Computed values

| Crystal | Space group | Case | Functional | Remark | Result |
|---|---|---|---|---|---|
| AgCu4Ir | P3m1, no. 156 | uniaxial [11-20] strain of +1% | r2SCAN | - | lattice constant a 2.647 Å; c 12.89 Å; ρ_calc 11.68 g/cc; mean nearest-neighbor separation 2.556 Å; minimum first-shell distance around Ir 2.629 Å; largest Ir–ligand distance in the first coordination shell 2.928 Å |
| TiHf2N | Cmmm, no. 65 | - | PET-MAD-S 1.6 (machine-learned potential) | - | minimum optical phonon frequency ω_min at the Γ point (imaginary modes negative) 115.2 cm^-1 |
| PdFeBaP2 | F222, no. 22 | - | r2SCAN | - | N(E) within ~0.4 eV of EF 0.505 states/eV per atom; shear modulus (VRH average) 37.55 GPa; E_Hill 95.89 GPa; maximum zone-centre vibrational frequency of the computational cell 353.7 cm^-1; highest spin magnetic moment among all atomic sites 2.710 μB; VRH Poisson's ratio 0.277 |
| Ti2Co7 | Fmmm | - | r2SCAN | doubtful | average volume per atom 12 Å3/atom |